Computed values

SrNiGe2 in Cmcm was studied in r2SCAN, where its shear modulus equals 44 GPa and its Young's modulus equals 110 GPa.
ScIn in P4/mmm was studied in r²SCAN+rVV10, where its density equals 6.03 g/cm³, its cohesive energy equals 4.00 eV/atom and its states at Fermi level equals 0.533 per eV per atom.